When the molybdenum disulfide (0001) (R3m)/sodium oxide (110) (Fm3̄m) interface is calculated with r²SCAN+rVV10, the ideal work of separation (W_sep) is 0.46 J/m², the minimum distance across the interface d_min is 2.86 angstrom and the interface dipole potential is 1.13 eV.

When the aluminum fluoride (011̄2) (R3̄c)/cadmium sulfide (112̄0) (P6₃mc) interface is calculated with r²SCAN+rVV10, the ideal work of separation (W_sep) is 0.93 J/m², the minimum distance across the interface d_min is 2.25 angstrom and the interface dipole potential is 1.97 eV.

When titanium(0001) deposited on Ta-ended ε-TaN-type tantalum nitride (0001) is calculated with r²SCAN+rVV10 (remark: this method failed its lab check), the separation work is 5.36 J/m², the metal–substrate work of adhesion W_a (not exceeding 2σ_metal) is 4.81 J/m² and the contact angle is 0 °.

When the arsenic telluride (201) (C2/m)/InGaAs₂(100) (P4̄m2) [zincblende (110)] interface is calculated with r²SCAN+rVV10, the ideal work of separation (W_sep) is 0.31 J/m², the minimum distance across the interface d_min is 3.04 angstrom and the interface dipole potential is -0.36 eV.

When silver(111) deposited on hafnium silicate (101) is calculated with r²SCAN+rVV10 (remark: this method failed a lab check: a work of adhesion's change between two substrates), the separation work is 0.96 J/m², the metal–substrate work of adhesion W_a (not exceeding 2σ_metal) is 0.96 J/m² and the contact angle is 103 °.

We ran r²SCAN+rVV10 on the PtSb(101̄0) (P6₃/mmc)/yttrium disilicide (001) (I4₁/amd) interface and found that its ideal work of separation (W_sep) is 1.44 J/m², its minimum distance across the interface d_min is 2.38 angstrom and its ΔΦ (PtSb relative to YSi₂) is 0.14 eV.

We ran r²SCAN+rVV10 on P-1 Nb2Se9(010) on Pnma MoO3(100) and found that its ideal work of separation (W_sep) is 0.30 J/m², its minimum distance across the interface d_min is 2.11 angstrom and its interface dipole potential is -1.27 eV.

When P63/mmc Nb2GaC(0001) on P-3m1 SrMg2As2(10-11) is calculated with r²SCAN+rVV10 (remark: this method failed a lab check: work of separation), the ideal work of separation (W_sep) is 1.68 J/m².

We ran r²SCAN+rVV10 on the iron(100) (Im3̄m)/osmium(101̄0) (P6₃/mmc) interface and found that its ideal work of separation (W_sep) is 5.50 J/m², its minimum distance across the interface d_min is 2.47 angstrom and its ΔΦ (Fe relative to Os) is -1.30 eV.

When the silver molybdate (111) (Fd3̄m)/InGaO₃(0001) (P6₃/mmc) interface is calculated with r²SCAN+rVV10, the ideal work of separation (W_sep) is 1.30 J/m², the minimum distance across the interface d_min is 1.88 angstrom and the interface dipole potential is 0.70 eV.

We ran r²SCAN+rVV10 on the lutetium orthovanadate (100) (I4₁/amd)/gallium(II) sulfide (0001) (P6₃/mmc) interface and found that its ideal work of separation (W_sep) is 0.33 J/m², its minimum distance across the interface d_min is 2.96 angstrom and its interface dipole potential is 0.16 eV.

We ran r²SCAN+rVV10 on the Bi₂TeO₅(100) (Aem2)/thallium chloride (100) (Pm3̄m) interface and found that its ideal work of separation (W_sep) is 0.26 J/m², its minimum distance across the interface d_min is 2.89 angstrom and its interface dipole potential is 0.17 eV.